formula  system  functional  remark  Si···C separation of the attacked centre and the leaving atom [Å]  Si(attacked)–O(molecule) distance [Å]  d(O_molecule–H_transferred) [Å]  d(C_leaving–H_transferred) [Å]
amorphous hydrogenated silicon carbide (a-SiC:H) containing 42 at.% hydrogen (Si<sub>40</sub>C<sub>44</sub>H<sub>60</sub> model)  reaction Si-CH3 + CH3OH → Si-OCH3 + CH4 of one molecule with one Si-CH3 bond, at one 1.89 Å bond picked as typical, with the attacked Si bonded to 4 C, and the leaving C to 3 H and 1 Si at angles of 111°, 111° and 112° to the bond, with the molecule beside it, before it reacts  r²SCAN+rVV10  the glass is a bond-switching model  1.87  4.25  0.97  3.47